{"formula": "HfZrO4", "sg": "I41/a", "xc": "HSE06@PBE", "calculated widest DOS gap near the Fermi level E_F [eV]": 6.266, "calculated highest occupied to lowest unoccupied eigenvalue gap [eV]": 6.266}
{"formula": "ordered CdTe0.5Se0.5", "sg": "P-4m2", "case": "neutral vacant selenium site (Va(Se)), 32-site supercell", "xc": "HSE06@PBE", "calculated widest DOS gap near the Fermi level E_F [eV]": 1.439, "calculated highest occupied to lowest unoccupied eigenvalue gap [eV]": 1.439}